Calculated properties

| Crystal | Symmetry | System | Theory | μ(Fe) at the transition state [Bohr magnetons] |
|---|---|---|---|---|
| W | Pm-3n | Fe migration by the vacancy mechanism, on W's site, paired with a vacancy of W | optB86b-vdW on r²SCAN geometries | 1.41 |